SevenNet-l3i5 (machine-learned potential) run on InGaAl2O6 (indium gallium aluminum oxide) (R3m, No. 160), substitutional lead impurity at the indium site, 1 in 4 finished: substitutional energy = 2.80 eV